compound	system	functional	Cl-H bond length in the molecule [Å]	pore widening, taken as the average in-plane shift of the nearest atoms away from the guest [Å]	largest sheet-atom displacement [Å]	energy penalty for distortion of the host sheet [eV]	total spin moment M_s [μB]
one HCl molecule on free-standing nanoporous graphene (one C6 ring removed, 6 pore-edge C atoms replaced by O)	at the penetration transition state	r2SCAN+rVV10	1.279	0.03	0.03	0.05	0.00